Mo(321) with adsorbed BH3
functional: rev-vdW-DF2
remark: this method missed its lab check on binding energies
ΔG_ads (harmonic approximation, 200 °C, 10 Pa): -1.74 eV
ΔG_ads (harmonic approximation, 300 °C, 10 Pa): -1.50 eV
ΔG_ads (harmonic approximation, 400 °C, 10 Pa): -1.26 eV

α-cristobalite SiO2(101) slab with single (Q3) silanols at a coverage of 4.9 nm⁻², O atom (in CH3Cl3MoO; bonded to C and Mo) of the adsorbed product of the step O-MoCl4* + MeOH → O-MoCl3(OMe)* + HCl (earlier: MoCl5 binds at O-H and loses Cl as HCl), coverage 0.61 × 10¹⁴ cm⁻²
functional: r²SCAN on r²SCAN+rVV10 geometries
remark: the product may have lower forms
O Bader charge (ground state): -1.01 e
final-state Bader charge of O, including the core-hole charge: -0.67 e
adsorbate Bader electron gain in the core-hole state (overstates charge transfer): 0.25